Calculated properties

In0.1875Ga0.8125As0.5625P0.4375/In0.125Al0.1875Ga0.6875As0.4375P0.5625 on GaAs(001) | HSE06+SOC | band offset CBM(In0.125Al0.1875Ga0.6875As0.4375P0.5625) − CBM(In0.1875Ga0.8125As0.5625P0.4375): 0.240 eV | band offset VBM(In0.1875Ga0.8125As0.5625P0.4375) − VBM(In0.125Al0.1875Ga0.6875As0.4375P0.5625): 0.144 eV | theoretical band gap of In0.1875Ga0.8125As0.5625P0.4375: 1.52 eV | theoretical band gap of In0.125Al0.1875Ga0.6875As0.4375P0.5625: 1.91 eV
In0.75Al0.1875Ga0.0625As/In0.25Al0.75As0.3125Sb0.6875 interface (substrate: In0.875Al0.125As(001)) | HSE06+SOC | band offset CBM(In0.25Al0.75As0.3125Sb0.6875) − CBM(In0.75Al0.1875Ga0.0625As): 1.10 eV | band offset VBM(In0.75Al0.1875Ga0.0625As) − VBM(In0.25Al0.75As0.3125Sb0.6875): -0.310 eV | theoretical band gap of In0.75Al0.1875Ga0.0625As: 0.651 eV | theoretical band gap of In0.25Al0.75As0.3125Sb0.6875: 1.44 eV
In0.25Ga0.75As0.6875Sb0.3125/In0.375Al0.625As0.4375Sb0.5625 on InP(001) | HSE06+SOC | band offset CBM(In0.375Al0.625As0.4375Sb0.5625) − CBM(In0.25Ga0.75As0.6875Sb0.3125): 0.687 eV | band offset VBM(In0.25Ga0.75As0.6875Sb0.3125) − VBM(In0.375Al0.625As0.4375Sb0.5625): 0.00798 eV | theoretical band gap of In0.25Ga0.75As0.6875Sb0.3125: 0.550 eV | theoretical band gap of In0.375Al0.625As0.4375Sb0.5625: 1.24 eV
La0.5Bi0.5Al0.75Sc0.25O3/CaZrO3 interface (substrate: PbTiO3(001)) | a dielectric-dependent hybrid+SOC (remark: this method failed a lab check: barrier for electrons) | band offset CBM(CaZrO3) − CBM(La0.5Bi0.5Al0.75Sc0.25O3): 1.24 eV
In0.3125Ga0.6875As0.125Sb0.875/Al0.75In0.25Sb interface (substrate: GaSb(001)) | HSE06+SOC | band offset CBM(In0.25Al0.75Sb) − CBM(In0.3125Ga0.6875As0.125Sb0.875): 0.697 eV | band offset VBM(In0.3125Ga0.6875As0.125Sb0.875) − VBM(In0.25Al0.75Sb): 0.232 eV | theoretical band gap of In0.3125Ga0.6875As0.125Sb0.875: 0.333 eV | theoretical band gap of Al0.75In0.25Sb: 1.26 eV
In0.75Al0.25As/In0.25Al0.75As0.25Sb0.75 on In0.875Al0.125As(001) | HSE06+SOC | band offset CBM(In0.25Al0.75As0.25Sb0.75) − CBM(In0.75Al0.25As): 1.02 eV | band offset VBM(In0.75Al0.25As) − VBM(In0.25Al0.75As0.25Sb0.75): -0.386 eV | theoretical band gap of In0.75Al0.25As: 0.766 eV | theoretical band gap of In0.25Al0.75As0.25Sb0.75: 1.40 eV
Ga0.75In0.25As/In0.125Al0.375Ga0.5As interface (substrate: Ga0.75In0.25As(001)) | HSE06+SOC | band offset CBM(In0.125Al0.375Ga0.5As) − CBM(In0.25Ga0.75As): 0.479 eV | band offset VBM(In0.25Ga0.75As) − VBM(In0.125Al0.375Ga0.5As): 0.168 eV | theoretical band gap of Ga0.75In0.25As: 0.883 eV | theoretical band gap of In0.125Al0.375Ga0.5As: 1.53 eV
ZnTe/MgSe interface (substrate: Zn0.5625Cd0.4375Se(001)) | HSE06+SOC | band offset CBM(MgSe) − CBM(ZnTe): -0.487 eV | band offset VBM(ZnTe) − VBM(MgSe): 2.00 eV | theoretical band gap of ZnTe: 2.02 eV | theoretical band gap of MgSe: 3.53 eV